DFT results

Task: estimate the TPSS result for B27 SiTi.
Answer: D(E) averaged from about 0.2 eV below to about 0.2 eV above EF 0.301 states/eV per atom

Task: estimate the AM05 result for NbRh (No. 51) (applied [010]–[100] shear of +4.5%).
Answer: D(E) averaged from about 0.2 eV below to about 0.2 eV above EF 1.014 states/eV per atom and average Fermi velocity 3.933 10⁵ m/s

Task: estimate the DFT (r2SCAN) result for Co2Si (No. 194).
Answer: D(E) averaged from about 0.2 eV below to about 0.2 eV above EF 0.733 states/eV per atom

Q: What does PBE+D3(BJ) give for AuInS2 (No. 156)?
A: The D(E) averaged from about 0.2 eV below to about 0.2 eV above EF is 0.181 states/eV per atom and the average Fermi velocity is 3.905 10⁵ m/s.

Task: estimate the DFT-PBE result for ζ-C3Nb4.
Answer: D(E) averaged from about 0.2 eV below to about 0.2 eV above EF 0.387 states/eV per atom

Q: What does DFT-PBE give for AgAuBi2Sn6 (No. 5)?
A: The D(E) averaged from about 0.2 eV below to about 0.2 eV above EF is 0.460 states/eV per atom.

Task: estimate the LAK result for AgCa2Sn (No. 38) (under biaxial strain of +2.4% in the (100) plane) (remark: doubtful: the k-mesh, or the interpolation on it, may be too coarse).
Answer: D(E) averaged from about 0.2 eV below to about 0.2 eV above EF 0.475 states/eV per atom and average Fermi velocity 4.766 10⁵ m/s

Q: What does DFT-PBEsol give for HfN5Nb2Ti2 (No. 160) (uniaxial [11-20] strain of -3%, laterally clamped)?
A: The D(E) averaged from about 0.2 eV below to about 0.2 eV above EF is 0.358 states/eV per atom, the strain energy is 16.90 meV atom⁻¹ and the uniaxial stress (tension positive) is -17.77 GPa.

Task: estimate the DFT-PBE result for Ni5Pt (No. 47) (uniaxial strain ε = -3% along [001]).
Answer: D(E) averaged from about 0.2 eV below to about 0.2 eV above EF 1.605 states/eV per atom, electron spin polarization in an energy window around EF -74.79 %, maximum site-projected spin moment 0.690 μB, strain energy 8.672 meV atom⁻¹ and uniaxial stress (tension positive) -8.232 GPa

Q: What does DFT (r2SCAN) give for BaPd2Sb2 (No. 123) (lattice parameters set to BaPd2As2 values)?
A: The D(E) averaged from about 0.2 eV below to about 0.2 eV above EF is 0.273 states/eV per atom.

Q: What does DFT-PBEsol give for NbO3Sr (No. 127) (lattice parameters set to SrRuO3 values)?
A: The D(E) averaged from about 0.2 eV below to about 0.2 eV above EF is 0.232 states/eV per atom.

Task: estimate the LDA (VWN) result for CdCoO2 (R-3m) (+3.6% biaxial strain in the (0001) plane) (remark: doubtful: the average over energy may be far from the value at the Fermi level itself, and can even change the other way).
Answer: D(E) averaged from about 0.2 eV below to about 0.2 eV above EF 1.207 states/eV per atom

Task: estimate the WC result for Ga3V (No. 223) (under an applied pressure of 15 GPa) (remark: not the ground state).
Answer: D(E) averaged from about 0.2 eV below to about 0.2 eV above EF 0.810 states/eV per atom, electron spin polarization in an energy window around EF 60.21 % and maximum site-projected spin moment 0.449 μB

Task: estimate the DFT (r2SCAN) result for Pt6GeSi2 (P-62m).
Answer: D(E) averaged from about 0.2 eV below to about 0.2 eV above EF 0.209 states/eV per atom

Task: estimate the DFT (r2SCAN) result for AlCoIrTi (No. 47).
Answer: D(E) averaged from about 0.2 eV below to about 0.2 eV above EF 0.439 states/eV per atom and average Fermi velocity 4.267 10⁵ m/s

Task: estimate the PW91 result for AuIn (No. 65) (under an applied pressure of 3 GPa).
Answer: D(E) averaged from about 0.2 eV below to about 0.2 eV above EF 0.265 states/eV per atom and average Fermi velocity 13.02 10⁵ m/s